{"compound": "NaGeP", "space_group": "P63mc", "method": "HSE06", "remark": "doubtful: it includes the strain energy of another functional's geometry", "formation energy per atom [eV/atom]": -0.31}
{"compound": "Cd2PbHgSTe3", "space_group": "Pm", "method": "LDA", "remark": "doubtful: it includes the strain energy of another functional's geometry", "formation energy per atom [eV/atom]": -0.26}
{"compound": "ScNiMg", "space_group": "P-62m", "method": "optPBE-vdW", "formation energy per atom [eV/atom]": -0.32}
{"compound": "AsSBr", "space_group": "P21/m", "method": "MACE-MPA-0+D3(BJ) (machine-learned potential)", "formation energy per atom [eV/atom]": -0.46}
{"compound": "Zr3Ru3Ir3AlIn2", "space_group": "Imm2", "method": "HSE06", "formation energy per atom [eV/atom]": -0.91}
{"compound": "VZr2", "space_group": "P6/mmm", "method": "SOGGA", "formation energy per atom [eV/atom]": 0.28}
{"compound": "CuHg2AlSe4", "space_group": "I-4", "method": "PBEsol", "formation energy per atom [eV/atom]": -0.41}
{"compound": "Cs2HgGeCl6", "space_group": "Fm-3m", "method": "PET-MAD-S 1.6 (machine-learned potential)", "formation energy per atom [eV/atom]": -1.48}
{"compound": "Pb6HgTe7", "space_group": "I4/mmm", "method": "r2SCAN", "formation energy per atom [eV/atom]": -0.43}
{"compound": "Ru2RhNiAl4", "space_group": "Pmm2", "method": "vdW-DF2", "formation energy per atom [eV/atom]": -0.80}
{"compound": "InGaS2Se", "space_group": "Cm", "method": "MACE-MPA-0 (machine-learned potential)", "formation energy per atom [eV/atom]": -0.58}
{"compound": "Cs2SF4Cl2", "space_group": "I4/m", "method": "PBEsol", "formation energy per atom [eV/atom]": -1.83}